DFT results

At the the Bethe-Salpeter equation (on r²SCAN's bands) level, Rb2NaVO4 (space group No. 11) (gap: HSE06) shows a binding energy of the lowest singlet exciton by the Bethe-Salpeter equation of 3.036 eV, a height of the first bright exciton above the lowest singlet of 334 meV, a total oscillator strength of the first bright exciton of 0.19 per nm³, a best-polarised oscillator strength of the first bright exciton of 0.6 per nm³ and a height of the lowest singlet exciton above the lowest triplet of 347.7 meV. At the the Bethe-Salpeter equation (on r²SCAN's bands) level, Sr2NbO3N (space group Cmc21) shows a binding energy of the lowest singlet exciton by the Bethe-Salpeter equation of 0.378 eV, a height of the first bright exciton above the lowest singlet of 0.000 meV, a separation of the lowest singlet from the first that isn't dark of 0.000 meV, a total oscillator strength of the first bright exciton of 0.73 per nm³, a best-polarised oscillator strength of the first bright exciton of 2.2 per nm³ and a height of the lowest singlet exciton above the lowest triplet of 121.1 meV. According to the Bethe-Salpeter equation (on r²SCAN's bands), Ba2HgWO6 (space group R-3) has a binding energy of the lowest singlet exciton by the Bethe-Salpeter equation of 0.499 eV, a height of the first bright exciton above the lowest singlet of 76 meV, a total oscillator strength of the first bright exciton of 0.41 per nm³, a best-polarised oscillator strength of the first bright exciton of 0.6 per nm³ and a height of the lowest singlet exciton above the lowest triplet of 204.8 meV. According to the Bethe-Salpeter equation (on r²SCAN's bands), Ba2LuO3Br (space group No. 129) (gap: HSE06) has a binding energy of the lowest singlet exciton by the Bethe-Salpeter equation of 0.410 eV and a height of the lowest singlet exciton above the lowest triplet of 4.0 meV. At the the Bethe-Salpeter equation (on r²SCAN's bands) level, BiB2O3F3 (space group No. 1) shows a binding energy of the lowest singlet exciton by the Bethe-Salpeter equation of 1.355 eV, a height of the first bright exciton above the lowest singlet of 212 meV, a total oscillator strength of the first bright exciton of 0.60 per nm³, a best-polarised oscillator strength of the first bright exciton of 1.8 per nm³ and a height of the lowest singlet exciton above the lowest triplet of 383.4 meV. At the the Bethe-Salpeter equation (on r²SCAN's bands) level, MgGe(BO3)2 (space group No. 163) (gap: HSE06) shows a binding energy of the lowest singlet exciton by the Bethe-Salpeter equation of 0.595 eV, a height of the first bright exciton above the lowest singlet of 0.000 meV, a total oscillator strength of the first bright exciton of 0.81 per nm³, a best-polarised oscillator strength of the first bright exciton of 1.2 per nm³ and a height of the lowest singlet exciton above the lowest triplet of 207.6 meV. At the the Bethe-Salpeter equation (on r²SCAN's bands) level, CsLa2CuSe4 (space group No. 63) (gap: HSE06) shows a binding energy of the lowest singlet exciton by the Bethe-Salpeter equation of 0.230 eV and a height of the lowest singlet exciton above the lowest triplet of 11.1 meV. At the the Bethe-Salpeter equation (on r²SCAN's bands) level, AgAuF4 (space group No. 140) (gap: HSE06) shows a binding energy of the lowest singlet exciton by the Bethe-Salpeter equation of 0.957 eV, a height of the first bright exciton above the lowest singlet of 349 meV, a total oscillator strength of the first bright exciton of 0.46 per nm³, a best-polarised oscillator strength of the first bright exciton of 0.7 per nm³ and a height of the lowest singlet exciton above the lowest triplet of 398.5 meV.